Simulation summary

| Compound | Space group | Functional | Effective mass of electrons [m0] |
|---|---|---|---|
| perovskite potassium magnesium trifluoride | Pm-3m | DFT-LDA | 0.51 |